{"formula": "gaseous GaMe2(NSi2H6)", "case": "name: (disilylamido)dimethylgallium", "xc": "ωB97M-V//ωB97X-D3(BJ)", "E(cation//cation) − E(cation//neutral) [eV]": -0.74}